orthorhombic Na2Sr5Ca4Sn3O4(100) surface in Cmmm by r2SCAN+rVV10 => work function 3.0 eV
orthorhombic AcNiRu(011) surface in Imma by r2SCAN meta-GGA => work function 2.2 eV
tetragonal CuIn2Sn2(100) surface in P4bm by r2SCAN meta-GGA => work function 4.2 eV
cubic Ca3SbO(210) surface in Pm-3m by r2SCAN meta-GGA => work function 3.0 eV
tetragonal FeSn4(101) surface in P4/mmm by r2SCAN meta-GGA => work function 4.2 eV
hexagonal AuReN2(10-12) surface in P63/mmc by DFT (PBEsol) => work function 5.2 eV
hexagonal Zr2Be4H3(20-21) surface in P6/mmm, another cut by r2SCAN meta-GGA => work function 4.2 eV
tetragonal Sc2MgCu2(201) surface in P4/mbm by r2SCAN meta-GGA => work function 3.5 eV
orthorhombic Pt2Zn(210) surface in Pnma by r2SCAN meta-GGA => work function 5.2 eV
monoclinic Ag3SbTe4(021) surface in C2/m by r2SCAN+rVV10 => work function 4.8 eV
ScHf9N12 in P2/m, (001) surface by r2SCAN meta-GGA => work function 3.5 eV
orthorhombic WNiB(001) surface in Pnma, no spin by DFT (PBEsol) => work function 5.0 eV